{"formula": "BaNiPdGa", "sg": "R3m, #160", "xc": "DFT (r2SCAN)", "mean Ba Bader volume [Å^3]": 28.9, "mean Ni Bader volume [Å^3]": 17.9, "mean Pd Bader volume [Å^3]": 23.2, "mean Ga Bader volume [Å^3]": 19.4}
{"formula": "Hf3NiAl3Ge2", "sg": "P-62m", "xc": "DFT (r2SCAN)", "mean Hf Bader volume [Å^3]": 15.1, "mean Ni Bader volume [Å^3]": 24.0, "mean Al Bader volume [Å^3]": 9.3, "mean Ge Bader volume [Å^3]": 25.4}